formula & space group & theory & volume [Å³/atom] \\
\hline
Sr2CdNpO6 & P21/c & DFT-r2SCAN & 15 \\